First-principles data

At the MACE-MPA-0 (machine-learned potential) level, Rb3CoH6 (Fm-3m) shows an incompressibility of 25 GPa.
At the PET-OMAD-S (machine-learned potential) level, a neutral platinum monovacancy in cubic CuPtSb (F-43m) (24-atom supercell, referenced to the pure elements) shows an E_f of 0.99 eV.
At the optB86b-vdW level, the (101) tetragonal Sc3Ni2Ga surface (P4/mmm) (12.0 Å slab) (remark: doubtful: it includes the strain energy of another functional's geometry) shows a surface energy σ of 1.86 J/m^2.
At the GGA-PBEsol level, tetragonal ordered CoGa0.8Al0.2 (P4/mmm) shows an electronic DOS in a window of about ±0.2 eV centered on the Fermi energy of 0.618 states/eV per atom.
At the GGA-PBEsol level, the (100) surface of MgRu2Ge2 (I4/mmm) (8.4 Å film) shows an electron work function of 4.52 eV.
At the r²SCAN level, a titanium substitutional on chromium in tetragonal PdCr2Te4 (I41/amd) (site fraction 1/8) shows an electronic DOS in a window of about ±0.4 eV centered on the Fermi energy of 0.496 states/eV per atom, a spin polarisation near the Fermi level of -0.91 %, a cell spin magnetic moment of 19.56 μB and a maximum local spin moment of 3.263 μB.
According to GGA-PBEsol, the (11-20) trigonal Ta2Nb2CN surface (P3m1) (4.7 Å slab) (remark: doubtful) has an electronic DOS in a window of about ±0.2 eV centered on the Fermi energy of 0.764 states/eV per atom.
At the BLYP level, rhombohedral La6Al7 (R-3m) shows an electronic DOS in a window of about ±0.4 eV centered on the Fermi energy of 0.735 states/eV per atom.